formula  case  method  minimum Ir–Ir bond length [Å]  maximum Ir–Ir bond length [Å]  Ir(surface)-N(adsorbate) bond distance [Å]
Ir(111), with a quarter layer of O in fcc hollows (2×2)  surface Ir atom (bonded to 9 Ir, and to N of the adsorbate; 1.2 Å below the adsorbate-free surface's top heavy atom) beside intact adsorbed MeNH2, coverage 0.98 per nm²  r²SCAN+rVV10  2.72  2.75  2.15